First-principles data

According to SG4, orthorhombic MoSn₂ (space group No. 70) has a V/N of 20.3 Å3/atom.
At the GGA-PBEsol level, orthorhombic Rh₂CuNiAl₂ (space group No. 63) shows a V/N of 15.0 Å3/atom.
At the GGA-PBEsol level, hexagonal Cr₃AlN₂ (space group No. 194) (remark: without LO-TO splitting) shows a highest phonon wavenumber at q = 0 (without LO–TO splitting) of 635 cm^-1.
At the PET-OMat-S (machine-learned potential) level, monoclinic Cr₃Hf₂Ta₃C₈ (space group No. 10) (+1.5% uniaxial strain along [001]) shows a V/N of 10.7 Å3/atom.